In$_8$SSe$_6$Te (Cm)
functional: PET-OMAD-S+D3(BJ) (machine-learned potential)
VRH shear modulus G: 16.81 GPa
modulus of elasticity (Hill average): 43.33 GPa
Poisson's ratio (Hill): 0.289

C$_2$HfSi (P3m1), $\mathrm{V_{Hf}}^{0}$ center (site 1 of 3), 36-atom cell
functional: DFT (PBEsol)
remark: doubtful: the moment doesn't fit the electron count, so bands are partly filled on this k-mesh
total spin magnetic moment of the cell: 1.738 μ_B
largest single-site spin moment (m$_{max}$): 0.356 μ_B

CGeSi$_2$ (P3m1)
functional: DFT (PBEsol)
mean density of states in a window of roughly ±0.4 eV centred on E$_F$: 0.236 states/eV per atom

Mg$_3$N$_6$SiSn$_2$ (P31m)
functional: DFT (PBE)
ρ$_{calc}$: 4.447 g/cc
avg. NN distance r$_{NN}$: 1.918 Å
a: 5.777 Å
lattice constant c: 5.457 Å
mean Sn–neighbor distance (4 nearest neighbors): 2.146 Å
mean Si–neighbor distance (4 nearest neighbors): 1.801 Å

Bi$_2$Ge$_2$S$_5$ (Cm)
functional: r2SCAN meta-GGA
volume per atom: 25.4 Å^3/atom

cesium manganese chloride (CsMnCl$_3$) (R3m), $\mathrm{V_{Cl}}^{0}$ center (site 1 of 3), 30-atom cell, from the pure elements
functional: DFT (PBEsol)
formation energy: 3.38 eV

CN$_5$Zr$_6$ (Cmmm), (010) slab, 13.7 Å film
functional: DFT (PBE)
mean density of states in a window of roughly ±0.2 eV centred on E$_F$: 0.281 states/eV per atom

copper silver iodide (CuAgI$_2$) (P$\bar{4}$m2)
functional: WC
remark: doubtful: the cell and its end members may not have kept one structure
energy of mixing ΔE$_{mix}$ (reference states: CuI and AgI, both in space group F$\bar{4}$3m): 5.617 meV/atom

tin germanide (SnGe) (P6$_3$mc), $\mathrm{Sb_{Ge}}$ center, 1 in 18
functional: r2SCAN meta-GGA
remark: doubtful
mean density of states in a window of roughly ±0.4 eV centred on E$_F$: 0.130 states/eV per atom

CaGa$_2$ intermetallic (P6$_3$/mmc), (10$\bar{1}$0) slab, 7.7 Å film
functional: DFT (PBEsol)
work function Φ: 4.54 eV

lithium silicide (Li$_2$Si) (R$\bar{3}$m), $\mathrm{Ge_{Si}}$ center, 1 in 8
functional: r2SCAN meta-GGA
mean density of states in a window of roughly ±0.4 eV centred on E$_F$: 0.181 states/eV per atom

wurtzite AlP (P6$_3$mc), (11$\bar{2}$0) slab, 7.7 Å film
functional: DFT-LDA
remark: doubtful: it includes the strain energy of another functional's geometry
γ$_{surf}$: 0.98 J/m2

HgZnS2 (R3m), (11-20) surface, 8.1 Å film
functional: PBE+D3(BJ)
E$_{vac}$ − E$_{CBM}$: 4.57 eV

cadmium zinc indium oxide (CdZnIn$_4$O$_8$) (F$\bar{4}$3m), $\mathrm{N_{O}}$ center (next to 3 In and 1 Zn), 6.25% N
functional: DFT (PBEsol)
total spin magnetic moment of the cell: 0.999 μ_B
largest single-site spin moment (m$_{max}$): 0.414 μ_B

silver copper sulfide (AgCuS) (Cmcm), $\mathrm{Cd_{Cu}}$ center, 1 in 8
functional: PET-OMat-S+D3(BJ) (machine-learned potential)
remark: doubtful: it relaxed to a cell whose proportions differ from the given one's by over 8%
energy of substitution: 0.42 eV

S$_2$SeSn$_2$Te (P3m1), $\mathrm{Se_{S}}^{0}$ center (site 1 of 4), 36-atom cell
functional: PBE+D3(BJ)
mean density of states in a window of roughly ±0.4 eV centred on E$_F$: 0.257 states/eV per atom